First-principles data

## zinc-doped ZrO2 in the polar Pca2_1 phase, Zn on 3.12% of cation sites with compensating V_O on 1.56% of O sites, σ = 0, Zr31ZnO63 SQS (one configuration), homogeneous P reversal through P4_2/nmc
DFT (LDA) results
remark: the same calculation in r2SCAN+rVV10 missed its lab check; real films switch at far lower fields
intrinsic coercive field from the path's steepest slope (forward): 7.9 MV/cm
intrinsic coercive field from the path's steepest slope (backward): 7.5 MV/cm

## polar orthorhombic (Pca21) Hf0.5Zr0.5O2 with Si on 6.25% of the cation sites, uniform switching through the tetragonal structure, (111) film, ε_biax = 0%, one quasirandom Hf15Zr15Si2O64 cell
DFT-PBEsol results
remark: the same calculation in r2SCAN+rVV10 missed its lab check; the tetragonal structure is distorted; real films switch at far lower fields
intrinsic coercive field from the path's steepest slope (forward): 25.3 MV/cm
intrinsic coercive field from the path's steepest slope (backward): 8.7 MV/cm

## calcium-doped Hf0.5Zr0.5O2 in the polar Pca2_1 phase, Ca on 3.12% of cation sites with compensating V_O on 1.56% of O sites, uniform switching through the tetragonal structure, (111) film, ε_biax = -1%, one quasirandom Zr16Hf15CaO63 cell
DFT-r2SCAN results
remark: the same calculation in r2SCAN+rVV10 missed its lab check; real films switch at far lower fields
intrinsic coercive field from the path's steepest slope (forward): 12.1 MV/cm
intrinsic coercive field from the path's steepest slope (backward): 11.5 MV/cm

## Pca21-phase HfO2 doped with 6.25% Al and 3.12% Ce (cation-site basis) and containing 1.56% compensating O vacancies (O-site basis), σ = 0, Hf29Al2CeO63 SQS (one configuration), homogeneous P reversal through P4_2/nmc
DFT-PBEsol results
remark: the same calculation in r2SCAN+rVV10 missed its lab check; the tetragonal structure is distorted; real films switch at far lower fields
intrinsic coercive field from the path's steepest slope (forward): 12.9 MV/cm
intrinsic coercive field from the path's steepest slope (backward): 10.8 MV/cm

## La-substituted wurtzite Al0.67Sc0.33N (8.33% cation-site substitution), (0001) layer under equibiaxial strain of 0%, one Al28Sc16La4N48 special quasi-random cell, domain-wall-free polarity inversion through the h-BN-like layered structure
DFT (LDA) results
remark: the same calculation in r2SCAN+rVV10 missed its lab check; real films switch at far lower fields
intrinsic coercive field from the path's steepest slope (forward): 24.1 MV/cm
intrinsic coercive field from the path's steepest slope (backward): 24.7 MV/cm

## polar orthorhombic (Pca21) Hf0.5Zr0.5O2 with Sc on 6.25% of the cation sites, compensating vacancies on 1.56% of the O sites and uncompensated vacancies on 1.56% of the O sites, stress-free, one quasi-random Hf15Zr15Sc2O62 cell, uniform polarization reversal with the polar and spacer layers swapping roles
DFT (LDA) results
remark: the same calculation in r2SCAN+rVV10 missed its lab check; real films switch at far lower fields
intrinsic coercive field from the path's steepest slope (forward): 10.8 MV/cm
intrinsic coercive field from the path's steepest slope (backward): 8.1 MV/cm

## cation–anion codoped Pca2₁ HfO2 (Sc on 3.12% of cation sites, F on 1.56% of anion sites), stress-free, one Hf31ScO63F SQS, homogeneous ferroelectric reversal, oxygen shifting across the cation planes via the Pbcm phase
r²SCAN+rVV10 results
remark: this method missed its lab check; real films switch at far lower fields
intrinsic coercive field from the path's steepest slope (forward): 17.2 MV/cm
intrinsic coercive field from the path's steepest slope (backward): 17.2 MV/cm

## polar orthorhombic (Pca21) ZrO2 with Ca on 3.12% of the cation sites and compensating vacancies on 1.56% of the O sites, (001) film at -3% biaxial strain, one quasi-random Zr31CaO63 cell, uniform polarization reversal through the tetragonal structure
DFT (LDA) results
remark: the same calculation in r2SCAN+rVV10 missed its lab check; real films switch at far lower fields
intrinsic coercive field from the path's steepest slope (forward): 11.3 MV/cm
intrinsic coercive field from the path's steepest slope (backward): 10.9 MV/cm

## polar orthorhombic (Pca21) Hf0.5Zr0.5O2 with Y on 6.25% of the cation sites and compensating vacancies on 1.56% of the O sites, (001) film at -2% biaxial strain, one quasi-random Hf15Zr15Y2O63 cell, uniform polarization reversal with oxygen crossing the cation planes, through Pbcm
DFT-r2SCAN results
remark: the same calculation in r2SCAN+rVV10 missed its lab check; real films switch at far lower fields
intrinsic coercive field from the path's steepest slope (forward): 18.3 MV/cm
intrinsic coercive field from the path's steepest slope (backward): 17.7 MV/cm

## Sc-substituted wurtzite AlN (16.7% cation-site substitution), (0001) layer under equibiaxial strain of -2%, one Al40Sc8N48 special quasi-random cell, domain-wall-free polarity inversion through the h-BN-like layered structure
DFT-PBEsol results
remark: the same calculation in r2SCAN+rVV10 missed its lab check; real films switch at far lower fields
intrinsic coercive field from the path's steepest slope (forward): 36.1 MV/cm
intrinsic coercive field from the path's steepest slope (backward): 36.2 MV/cm

## Pca21-phase HfO2 doped with 6.25% Gd and 6.25% Sc (cation-site basis) and containing 3.12% compensating O vacancies (O-site basis), stress-free, one Hf28Gd2Sc2O62 SQS, homogeneous ferroelectric reversal, oxygen shifting across the cation planes via the Pbcm phase
DFT-r2SCAN results
remark: the same calculation in r2SCAN+rVV10 missed its lab check; real films switch at far lower fields
intrinsic coercive field from the path's steepest slope (forward): 21.3 MV/cm
intrinsic coercive field from the path's steepest slope (backward): 22.6 MV/cm

## polar o-phase of HfO2 (Pca2₁), (001) film at -1% in-plane biaxial strain, single-domain switching, polar and nonpolar (spacer) layers trading places
r²SCAN+rVV10 results
remark: this method missed its lab check; real films switch at far lower fields
intrinsic coercive field from the path's steepest slope (forward): 20.4 MV/cm
intrinsic coercive field from the path's steepest slope (backward): 20.3 MV/cm

## polar orthorhombic (Pca21) Hf0.5Zr0.5O2, (111) film at -2% biaxial strain, one quasi-random Hf16Zr16O64 cell, uniform polarization reversal through the tetragonal structure
DFT-PBEsol results
remark: the same calculation in r2SCAN+rVV10 missed its lab check; real films switch at far lower fields
intrinsic coercive field from the path's steepest slope (forward): 11.3 MV/cm
intrinsic coercive field from the path's steepest slope (backward): 12.0 MV/cm

## polar o-phase of ZrO2 (Pca2₁), (111)-oriented film under +2% epitaxial (biaxial) strain, coherent switching by the shift-across (SA) path through Pbcm
r²SCAN+rVV10 results
remark: this method missed its lab check; real films switch at far lower fields
intrinsic coercive field from the path's steepest slope (forward): 14.5 MV/cm
intrinsic coercive field from the path's steepest slope (backward): 14.4 MV/cm

## polar orthorhombic (Pca21) ZrO2 with Ge on 6.25% of the cation sites, biaxially strained (+2%) (001) film, single Zr30Ge2O64 SQS, coherent polarization reversal by exchange of the polar and nonpolar spacer layers
r²SCAN+rVV10 results
remark: this method missed its lab check; the path passes a structure below both polar states; real films switch at far lower fields
intrinsic coercive field from the path's steepest slope (forward): 18.9 MV/cm
intrinsic coercive field from the path's steepest slope (backward): 23.6 MV/cm

## polar orthorhombic (Pca21) ZrO2 with Ce on 6.25% of the cation sites, uniform switching through the tetragonal structure, (111) film, ε_biax = -2%, one quasirandom Zr30Ce2O64 cell
DFT (LDA) results
remark: the same calculation in r2SCAN+rVV10 missed its lab check; real films switch at far lower fields
intrinsic coercive field from the path's steepest slope (forward): 11.0 MV/cm
intrinsic coercive field from the path's steepest slope (backward): 8.6 MV/cm

## wurtzite Al0.75Sc0.25N with 18.8% Be on the cation sublattice compensated by V_N on 6.25% of N sites, unstressed, one Al27Sc12Be9N45 SQS, uniform polarity inversion across the flat-layer hexagonal state
r²SCAN+rVV10 results
remark: this method missed its lab check; real films switch at far lower fields
intrinsic coercive field from the path's steepest slope (forward): 13.4 MV/cm
intrinsic coercive field from the path's steepest slope (backward): 14.1 MV/cm

## wurtzite Al0.75Sc0.25N with Y on 16.7% of the cation sites, (0001) film at +1% biaxial strain, one quasi-random Al28Sc12Y8N48 cell, uniform polarization reversal through the layered hexagonal structure
DFT (LDA) results
remark: the same calculation in r2SCAN+rVV10 missed its lab check; real films switch at far lower fields
intrinsic coercive field from the path's steepest slope (forward): 15.3 MV/cm
intrinsic coercive field from the path's steepest slope (backward): 15.8 MV/cm

## wurtzite Al0.75Sc0.25N with 6.25% Ca on the cation sublattice compensated by V_N on 2.08% of N sites, unstressed, one Al33Sc12Ca3N47 SQS, uniform polarity inversion across the flat-layer hexagonal state
DFT-r2SCAN results
remark: the same calculation in r2SCAN+rVV10 missed its lab check; real films switch at far lower fields
intrinsic coercive field from the path's steepest slope (forward): 17.0 MV/cm
intrinsic coercive field from the path's steepest slope (backward): 13.3 MV/cm

## Be-substituted wurtzite ZnO (16.7% cation-site substitution), unstressed, one Zn40Be8O48 SQS, uniform polarity inversion across the flat-layer hexagonal state
DFT (LDA) results
remark: the same calculation in r2SCAN+rVV10 missed its lab check; real films switch at far lower fields
intrinsic coercive field from the path's steepest slope (forward): 25.7 MV/cm
intrinsic coercive field from the path's steepest slope (backward): 25.9 MV/cm

## polar orthorhombic (Pca21) ZrO2 with Cd on 3.12% of the cation sites and compensating vacancies on 1.56% of the O sites, stress-free, one quasi-random Zr31CdO63 cell, uniform polarization reversal through the tetragonal structure
r²SCAN+rVV10 results
remark: this method missed its lab check; real films switch at far lower fields
intrinsic coercive field from the path's steepest slope (forward): 8.7 MV/cm
intrinsic coercive field from the path's steepest slope (backward): 6.8 MV/cm

## La-substituted wurtzite Al0.75Sc0.25N (8.33% cation-site substitution), (0001) layer under equibiaxial strain of -1%, one Al32Sc12La4N48 special quasi-random cell, domain-wall-free polarity inversion through the h-BN-like layered structure
r²SCAN+rVV10 results
remark: this method missed its lab check; real films switch at far lower fields
intrinsic coercive field from the path's steepest slope (forward): 33.9 MV/cm
intrinsic coercive field from the path's steepest slope (backward): 32.8 MV/cm

## lanthanum-doped Hf0.5Zr0.5O2 in the polar Pca2_1 phase, La on 6.25% of cation sites with compensating V_O on 1.56% of O sites, uniform switching through the tetragonal structure, (001) film, ε_biax = +1%, one quasirandom Hf15Zr15La2O63 cell
DFT (LDA) results
remark: the same calculation in r2SCAN+rVV10 missed its lab check; the tetragonal structure is no minimum here, so the path may pass by others; real films switch at far lower fields
intrinsic coercive field from the path's steepest slope (forward): 10.3 MV/cm
intrinsic coercive field from the path's steepest slope (backward): 6.4 MV/cm

## Y-substituted wurtzite Al0.67Sc0.33N (8.33% cation-site substitution), (0001) layer under equibiaxial strain of +3%, one Al28Sc16Y4N48 special quasi-random cell, domain-wall-free polarity inversion through the h-BN-like layered structure
DFT-PBEsol results
remark: the same calculation in r2SCAN+rVV10 missed its lab check; real films switch at far lower fields
intrinsic coercive field from the path's steepest slope (forward): 6.7 MV/cm
intrinsic coercive field from the path's steepest slope (backward): 6.6 MV/cm